formula & system & method & remark & accepted H-bond length (H···acceptor, N donor) [Å] & height above the topmost non-hydrogen atom of the adsorbate-free surface [Å] \\
\hline
θ-TaN(0001), with a full layer of NH in the places of the next N & Cl atom (in Cl3Ta; bonded to Ta; accepting an H bond from N; Cl-Ta 2.51 Å) of the adsorbed product of the step N-TaCl4* + H → N-TaCl3* + HCl (earlier: TaCl5 binds at N-H and loses Cl as HCl), surface coverage 1.12 nm⁻² & r²SCAN+rVV10 & an idealized termination; the program warned about the relaxation's electronic state; the product may have lower forms & 2.28 & 2.8 \\